Calculated properties

Q: What does a thermal average over PBEsol's bands (fitted to HSE06's, with spin-orbit coupling) give for CdZnTe2 (I-42d) (carriers: electrons)?
A: The HSE06 conductivity effective mass of electrons is 0.111 mₑ.

Task: estimate the a thermal average over PBEsol's bands (fitted to HSE06's) result for LiBeP (P4/nmm).
Answer: HSE06 conductivity effective mass of electrons 0.329 mₑ

Task: estimate the a thermal average over PBEsol's bands (fitted to HSE06's) result for zinc-blende GaAs (F-43m).
Answer: HSE06 conductivity effective mass of electrons 0.069 mₑ

Q: What does a thermal average over PBEsol's bands (fitted to HSE06's) give for Zn3BeO4 (I-42m)?
A: The HSE06 conductivity effective mass of electrons is 0.322 mₑ.

Q: What does a thermal average over PBEsol's bands (fitted to HSE06's) give for 2H-tin(IV) sulfide (P-3m1)?
A: The HSE06 conductivity effective mass of electrons is 0.462 mₑ.

Q: What does a thermal average over PBEsol's bands (fitted to HSE06's, with spin-orbit coupling) give for BaIBr (barium bromoiodide) (Pnma)?
A: The HSE06 conductivity effective mass of electrons is 0.539 mₑ and the hole transport effective mass m*σ from HSE06 bands is 1.202 mₑ.

Task: estimate the a thermal average over PBEsol's bands (fitted to HSE06's) result for 2H-silver aluminum oxide.
Answer: HSE06 conductivity effective mass of electrons 0.532 mₑ

Q: What does a thermal average over PBEsol's bands (fitted to HSE06's) give for Sr2BeO3 (Cmce)?
A: The HSE06 conductivity effective mass of electrons is 0.642 mₑ.

Task: estimate the a thermal average over PBEsol's bands (fitted to HSE06's, with spin-orbit coupling) result for Ca2CdP2 (Cmc2_1).
Answer: HSE06 conductivity effective mass of electrons 0.423 mₑ and hole transport effective mass m*σ from HSE06 bands 0.517 mₑ

Task: estimate the a thermal average over PBEsol's bands (fitted to HSE06's) result for chalcopyrite CuAlSe2 (I-42d).
Answer: HSE06 conductivity effective mass of electrons 0.173 mₑ

Q: What does a thermal average over PBEsol's bands (fitted to HSE06's, with spin-orbit coupling) give for Cu2MgSiTe4 (I-42m)?
A: The HSE06 conductivity effective mass of electrons is 0.380 mₑ.

Task: estimate the a thermal average over PBEsol's bands (fitted to HSE06's) result for Ba3Ag2S4 (C2/m).
Answer: HSE06 conductivity effective mass of electrons 0.362 mₑ